According to r2SCAN+rVV10, trigonal CdHg2Cs3Br9 (space group P-3m1) has an ε2^inter(0.5 eV) of 0.18, an ε2^inter(0.75 eV) of 0.18, an ε2^inter(1 eV) of 1.0, an ε2^inter(1.25 eV) of 1.3, an ε2^inter(1.5 eV) of 1.2 and an ε2^inter(2 eV) of 1.3.
At the r2SCAN meta-GGA level, D022 hafnium trialuminide shows a C11 of 205 GPa, a C12 of 95.0 GPa, a C13 of 50.5 GPa, a C33 of 229 GPa, a C44 of 102 GPa and a C66 of 139 GPa.
At the r2SCAN meta-GGA level, Ba4PtO (space group Cmcm) shows an electric field gradient (EFG) Vzz at oxygen nuclei of 0.81 ×10²¹ V/m², a η of the EFG at O of 0.00, an O NQCC (absolute value) of 0.503 MHz and a highest ν_NQR(O) of 0.151 MHz.
According to r2SCAN meta-GGA, tetragonal ordered BaZn2Sn0.5Si1.5 (space group P-4m2) has an average Bader volume of Ba of 25.2 Å³, an average Bader volume of Zn of 17.0 Å³, an average Bader volume of Sn of 26.3 Å³ and an average Bader volume of Si of 24.2 Å³.